| crystal | case | functional | remark | result |
|---|---|---|---|---|
| P(010) (Cmce) deposited on Cu2ZnGeSe4(101) (I-42m) | - | r²SCAN+rVV10 with HSE06 band edges | - | valence offset (film less substrate) 0.62 eV; conduction offset (film less substrate) 0.21 eV |
| Nb(100) (Im-3m) on top of YSb(100) (Fm-3m) | - | r²SCAN+rVV10 | - | work of separation 2.15 J/m²; shortest distance across 2.81 Å; contact potential -0.38 eV |
| crystalline W3HfN4/a-ZrO2 gate stack, interfacial oxygen 2 nm⁻² | - | r2SCAN meta-GGA | a learned potential made the glass; this method failed its lab check | effective work function 3.998 eV |
| Hf substituting for Ge or Si at the SiO2/Si0.75Ge0.25(001) interface | 1.66×10¹⁴ cm⁻² | r2SCAN meta-GGA | a lone dopant may differ; an idealized interface; this method failed its lab check | segregation energy (from the interior of Si0.75Ge0.25) -3.55 eV; potential step from the dopant (rise of SiO2's bands against Si0.75Ge0.25's) -0.03 eV |
| Mo2C/InGaP2(001) | - | r²SCAN with HSE06 band edges | this method failed a lab check: a barrier's change between two contacts on one III–V crystal; this method failed a lab check: a barrier's change between two nitrides or other such compounds on Si or Ge | electron barrier 0.89 eV; hole barrier 0.84 eV |
| HfO2(100) (P42/nmc) on top of CdP2(100) (Pna21) | - | r²SCAN+rVV10 | - | work of separation 1.01 J/m²; shortest distance across 2.18 Å; interface dipole -0.57 eV |
| YAlO3(110) (Pnma) on top of NaNO3(0001) (R-3c) | - | r²SCAN+rVV10 | - | work of separation 1.00 J/m²; shortest distance across 1.99 Å; interface dipole 0.16 eV |
| Nb3Se4(10-10) (P63/m) contact on NiSi3P4(100) (I-42m) | - | r²SCAN+rVV10 with HSE06 band edges | this method failed a lab check: a barrier's change between two metals on one substrate | electron barrier 0.61 eV; hole barrier 0.30 eV |
| lanthanum substitution for titanium at the TiSi(010)/Si(110) interface | 1.59×10¹⁴ cm⁻² | HSE06 hybrid DFT | the contact is strongly strained; a lone dopant may differ; an idealized interface; the same calculation in r2SCAN failed its lab check | segregation energy (from the interior of TiSi) -2.97 eV |
| YGe/GaN(10-10) | - | r²SCAN with HSE06 band edges | this method failed its lab check | electron barrier 1.06 eV; hole barrier 2.09 eV |
| Ccce AuSn4(001) on P-3m1 La2O3(0001) | - | r²SCAN+rVV10 | this method failed a lab check: work of separation | work of separation 0.62 J/m² |
| InGaSb2(001) (P-4m2) [zincblende (100)] deposited on Ba2PdF6(100) (Cmce) | - | r²SCAN+rVV10 with HSE06 band edges | - | valence offset (film less substrate) 3.05 eV; conduction offset (film less substrate) -0.86 eV |